First-principles data

* baddeleyite-type hafnium dioxide, indium–fluorine complex (In_{Hf}–F_{O}), charge -2, on the O site with 3 Hf at 2.04 to 2.14 Å: DFT (r2SCAN) net Bader charge of one hafnium atom located 4.4 Å from the centre of the defect 2.63 e